SiO(SO4) [C2/c] by r2SCAN+rVV10 -> min ω_opt(Γ) 67 cm-1, ω_max(Γ) without LO-TO splitting 1230 cm-1